In the lab, HfC (Fm-3m) shows a = 4.638 Å (fcc). With B3LYP, we obtain for rock-salt HfC (Fm-3m) a cell length a of 4.679 angstrom. In the lab, LaPO4 (P21/c) shows a formation enthalpy of -1912.5 kJ/mol (monoclinic, 298 K). Calculations on monazite LaPO4 with r2SCAN+D3 yield a ΔE_f of -3.3 eV/atom. Experimentally, LuB2 (P6/mmm) has a = 3.246, c = 3.704 Å (hexagonal). Calculations on AlB2-type LuB2 (P6/mmm, hexagonal) with revPBE+D3 yield a cell length a of 3.196 angstrom and a lattice parameter c of 3.655 angstrom. Calculations on RbTbSe2 (R-3m, rhombohedral) with optB86b-vdW yield a ΔE_f of -1.8 eV/atom.